Calculated properties

Compound & Symmetry & Case & observed & Method & Remark & Conduction band minimum below the vacuum level [eV] \\
\hline
Ag2CaS4Sn & I-42m & (100) face, 6.1 Å slab & - & PBEsol & - & 3.84 \\
monoclinic ZrO2 & P21/c & (110) surface, 7.3 Å film & ZrO2 (phase not stated): electron affinity 2.07 eV & r2SCAN+D3(BJ)-ATM & - & 1.96 \\
BiSiTe3 & - & 2D form & - & LDA & - & 4.28 \\
AuRb3Sn4 & Pmmn & (100) face, 17.7 Å slab & - & HSE06 & - & 2.71 \\
KIrS2 & - & (11-20) film, about 11 Å thick (on the ordered crystal's own axes), with Ag for the outermost K & - & r2SCAN & - & 4.46 \\
Al2O7Rb2Sb2 & P-3m1 & (10-10) face, 14.8 Å slab & - & HSEsol & - & 3.92 \\
BrCl4Na5 & C2/m & (110) face, 3.8 Å slab & - & HSE06 & - & 2.07 \\
Ga5N2P2Sb & R3m & (11-20) surface, 3.6 Å film & - & HISS+SOC & doubtful: this k-mesh is coarse for a metal & 3.22 \\